Within RPBE on r2SCAN geometries, interstitial Ge diffusion in hexagonal AlNTi₂ [P6₃/mmc] (remark: not checked against measurements) is found to have a migration barrier within the (001) plane of 0.13 eV, an upper bound on the migration barrier for three-dimensional diffusion of 6.50 eV and a formation energy of the highest transition state for Ge migration, referenced to bulk Ge of 1.99 eV. Vacancy-mediated vanadium diffusion in hexagonal tungsten monocarbide [P6̄m2] (occupying the W lattice site, associated with a missing W atom) was studied in optB86b-vdW on r2SCAN geometries (remark: not checked against measurements; activation energies built on it missed their lab check), where its migration barrier within the (001) plane equals 3.70 eV, its upper bound on the migration barrier for three-dimensional diffusion equals 4.13 eV and its peak energy of the highest impurity–vacancy exchange step, measured from the most strongly bound impurity–vacancy pair equals 2.81 eV. Vacancy-mediated Zr diffusion in orthorhombic rhodium monosilicide [Pnma] (Rh-site species + V_Rh pair, cell setting with b < a < c) was studied in optB86b-vdW on r2SCAN geometries (remark: not checked against measurements; an upper bound; activation energies built on it missed their lab check), where its migration energy along [010] equals 2.58 eV, its upper limit of the migration energy within the (001) plane equals 2.76 eV, its upper bound on the migration barrier for three-dimensional diffusion equals 3.47 eV and its peak energy of the highest impurity–vacancy exchange step, measured from the most strongly bound impurity–vacancy pair equals 1.06 eV. in-plane migration of the substitutional S plus Al-site vacancy pair along the Σ3 (112)[11̄0] symmetric tilt boundary of RuAl with the CsCl structure was studied in r2SCAN meta-GGA (remark: not checked against measurements; the defect's lowest form includes an antisite, and might come apart; a lower path may exist), where its migration barrier along [11̄0] equals 2.64 eV and its migration barrier along [111̄] equals 3.56 eV.